PBEsol gives TlNb3 [Pm-3n] a density of states within about 0.4 eV of the Fermi level of 1.308 states/eV per atom.

r2SCAN predicts that AlCdZnRh4Ti [P4/mmm] (SL with (m, n) = (3, 3)) has a density of states within about 0.4 eV of the Fermi level of 0.260 states/eV per atom.

r2SCAN predicts that BaSrCd2Bi2H2 [P4mm] (1 + 1 superlattice) has a mean electron effective mass of 0.18 m_e.

r2SCAN predicts that ScSb [P63/mmc] has a density of states within about 0.4 eV of the Fermi level of 0.198 states/eV per atom.

PBEsol gives Ag3Cu2Sc [Imm2] a formation energy of -0.11 eV/atom.

PET-OMat-S (machine-learned potential) gives Ta2AsP [Imm2] (1 + 1 superlattice) a shear modulus (Hill average) of 105.4 GPa, a Young's modulus (Hill average) of 266.9 GPa, a highest zone-centre vibration of the computed cell of 376.6 cm⁻¹, a Poisson's ratio (Hill average) of 0.266, a longitudinal speed of sound in a polycrystal of 5.339 km/s and a transverse speed of sound in a polycrystal of 3.014 km/s.

optB86b-vdW+SOC gives WNi4CoFe2 [P4/mmm] (SL with (m, n) = (1, 1)) a net magnetic moment of 0.78 μB/atom.

HSE06@PBE gives a sheet of WSTe (two layers, parallel, S over Te) (remark: doubtful) an ionization energy of 3.31 eV.

PET-OMAD-S (machine-learned potential) predicts that rock-salt TaC has a shear modulus (Hill average) of 156.3 GPa, a Young's modulus (Hill average) of 400.9 GPa, an elastic constant C11 of 663.2 GPa, an elastic constant C12 of 129.3 GPa, an elastic constant C44 of 107.5 GPa and a Poisson's ratio (Hill average) of 0.282. In the lab, it shows a shear modulus of 220 GPa (B1, 300 K), a Young's modulus of 560 GPa, a C11 of 595 GPa (B1, single crystal, ultrasonics), a C12 of 150 GPa (B1, single crystal, neutron data), a C44 of 190 GPa (B1, single crystal, neutron data) and a Poisson's ratio of 0.24 (face centered cubic).

PBEsol predicts that HfCs2F4Br2 [C2/m] has a volume of 27.7 Å³/atom.

HSE06 gives Sc3SiS2 [Immm] a volume of 18.5 Å³/atom.

N12 gives CoRhMo2 [I4/mmm] a density of states within about 0.4 eV of the Fermi level of 0.750 states/eV per atom.